DFT results

Formula	Space group	Functional	Result
Ag3SeS2	I-4m2, No. 119	DFT (r2SCAN)	calculated E_g 0.00 eV
AlS3O9Cl3 (11-20) surface	P-3, No. 147	r²SCAN+rVV10	E_surf 0.06 J m-2
Mo2Si (332) surface	I4/mcm, No. 140	DFT (r2SCAN)	WF 4.38 eV
Tl2Pd3PtTe6	P-3m1, No. 164	HSE06, intrinsic part, bands filled at 300 K	spin Hall conductivity σ_SH from the HSE06 hybrid functional 21 ħ/e S/cm; HSE06 spin Hall conductivity with spin polarization parallel to the spin current 7 ħ/e S/cm